BiI3 [P-31m], interstitial Bi, in equilibrium with the phases into which the crystal would decompose; r²SCAN+rVV10 with HSE06 band edges (remark: further charges may be stable); defect formation energy at the valence band maximum (q = +3): -3.55 eV; defect formation energy at the valence band maximum (q = +2): -1.56 eV; defect formation energy at the valence band maximum (q = +1): -0.14 eV; defect formation energy at the valence band maximum (q = 0): 1.82 eV; defect formation energy at the valence band maximum (q = -1): 3.37 eV
barium strontium arsenide Ba2Sr3As4 [P21/c, no. 14], substitutional N impurity at the As site (NAs), site 4e at 0.4 0.53 0.68, in the growth that favours it most; r²SCAN+rVV10 with HSE06 band edges (remark: further charges may be stable); formation energy for EF in the middle of the band gap: 1.68 eV
copper ruthenium oxide CuRu2O6 [P42/mnm, no. 136], (101)-oriented surface, outermost layer O, subsurface RuO; DFT (r2SCAN); m_loc of the uppermost Ru sites: 0.53 μ_B; m_loc of the uppermost Cu sites: 0.29 μ_B
neodymium nickel oxide Nd4Ni3O8 [I4/mmm, no. 139], (101)-oriented surface, outermost layer NiO, subsurface NiO and O and, on the other side, outermost layer NiO, subsurface O; r²SCAN+U; averaged surface energy E_surf: 1.29 J m⁻²; filled surface-state position with respect to the VB maximum: 0.65 eV; half the trace of the mean surface stress tensor (tensile positive): 1.4 N/m
InGaZnO4 (indium gallium zinc oxide) [P2/m, no. 10], F–N defect pair (F_i–N_O), an ordered alloy; hybrid DFT (HSE06) (remark: N_O–F_i(+2) can rearrange into a lower defect; N_O–F_i can rearrange into a lower defect; N_O(+5) may not be converged; F_i can rearrange into a lower defect); binding energy of the complex (EF at the VBM, positive = bound): -1.64 eV
In6S7 (hexaindium heptasulfide) [P21/m, no. 11], neutral vacancy on the In sublattice (VIn), site 2e at 0.47 0.25 0.78, In-rich; DFT (r2SCAN); unrelaxed E_form: 0.51 eV
Bi2S6O21 [P-1, no. 2]; DFT (r2SCAN); shortest S–O bond length: 1.42 Å; shortest Bi–O bond length: 2.38 Å
indium telluride InTe5 [Cm, no. 8], (001)-oriented surface, outermost layer a half-occupied layer of Te, subsurface Te, Te and Te; r²SCAN+rVV10; workfunction: 4.8 eV
barium titanium sulfide Ba2TiS4 [P21/m, no. 11], (001)-oriented surface, outermost layer Ba, subsurface S, from the bulk band edges; hybrid DFT (HSE06); ionisation energy: 5.0 eV
PdSiSe3 [C2/m, no. 12], (20-1)-oriented surface, outermost layer Se, subsurface Pd, from the bulk band edges; hybrid DFT (HSE06); ionisation energy: 6.1 eV
calcium zinc oxide CaZn3O4 [Cm, no. 8], substitutional Cl impurity at the O site (ClO), site 2a at 0.31 0 0.29; hybrid DFT (HSE06); (+/0) defect level above the top of the valence band: 2.98 eV; (+/0) defect level below the bottom of the conduction band: 0.04 eV
RhGeS3 [C2/m, no. 12]; r²SCAN+rVV10; shortest Ge–S bond length: 2.21 Å; shortest Rh–S bond length: 2.34 Å
diamond cubic Si [Fd-3m], N on Si's site next to Zn on Si's site; DFT (r2SCAN); ΔE relative to the closest pair (lowest found, q = -1, d = 3.85 Å): 1.37 eV; ΔE relative to the closest pair (lowest found, q = -1, d = 4.52 Å): 1.68 eV; ΔE relative to the closest pair (lowest found, q = -1, d = 5.45 Å): 1.70 eV
LaSb3O9 [Cmcm, no. 63], substitutional Mg impurity at the La site (MgLa); r²SCAN with HSE06 band edges (remark: further charges may be stable); zero-phonon line for electron capture in charge state 0: 2.54 eV; lattice reorganization energy λ (e⁻ capture, initial q = 0): 1.20 eV; avg. phonon energy (e⁻ capture at q = 0): 63 meV; lower limit on the Huang–Rhys factor for electron capture by a center of charge 0: 19.1; classical activation energy for non-radiative electron capture by a centre of charge 0: 0.38 eV; emission peak energy for radiative electron capture in charge state 0: 1.34 eV
ordered ZnTe0.75Se0.25 [P-43m, no. 215], substitutional Al impurity at the Zn site (AlZn), in the growth that favours it most; r²SCAN+rVV10 with HSE06 band edges; defect formation energy at the valence band maximum (q = +1): -0.75 eV; defect formation energy at the valence band maximum (q = 0): 1.31 eV
GeSb2Te4 (GST-124) [R3m, no. 160], interstitial H atom (H_i), in the growth that favours it most; r²SCAN+rVV10 with HSE06 band edges (remark: further charges may be stable); formation energy for EF in the middle of the band gap: 1.46 eV
Ba(N3)Cl [P21/m], (001) surface, ending in N over 2 N; DFT (r2SCAN); surface energy: 0.2 J m⁻²
BeTe0.369Se0.631 [F-43m, no. 216], random alloy; DFT (r2SCAN); E_mix: 33.6 meV atom⁻¹; enthalpic interaction parameter: 0.289 eV per shared site; mass per unit volume: 4.60 g/cm³; V/V_Vegard − 1: 0.2 %
Ba3Zn6Si4TeO20 [C2/m, no. 12], (010)-oriented surface, outermost layer a half-occupied layer of O, subsurface Si2O4, from the bulk band edges; DFT (r2SCAN); ionisation energy: 7.0 eV
lanthanum bismuth nitride La2BiN [P4/nmm, no. 129], (101)-oriented surface, outermost layer Bi, subsurface La; r²SCAN+rVV10; isotropic part of the surface stress tensor (positive for tension): 0.9 N/m
ZnBeSi2N4 [I-4, no. 82], substitutional Al impurity at the Be site (AlBe); DD-RSH-CAM; (+/0) defect level above the top of the valence band: 5.52 eV; (+/0) defect level below the bottom of the conduction band: 0.07 eV
yttrium titanium silicide Y2Ti3Si4 [P21/c, no. 14], (001)-oriented surface, outermost layer a half-occupied layer of Ti, subsurface Y; DFT (r2SCAN); perpendicular relaxation of the outermost titanium atoms away from the slab's central plane: -0.21 Å
ordered Hf0.5Zr0.5O2 [Cmmm, no. 65], substitutional Cr impurity at the Zr site (CrZr); hybrid DFT (HSE06); (2+/+) defect level above the top of the valence band: 0.18 eV; (2+/+) defect level below the bottom of the conduction band: 5.13 eV; (+/0) defect level above the top of the valence band: 0.66 eV; (+/0) defect level below the bottom of the conduction band: 4.65 eV; (0/-) defect level above the top of the valence band: 1.20 eV; (0/-) defect level below the bottom of the conduction band: 4.11 eV
Y2Si9B36C [Cm, no. 8], (20-1)-oriented surface, outermost layer a half-occupied layer of Y, subsurface Si, from the bulk band edges; DFT (r2SCAN); electron affinity: 3.4 eV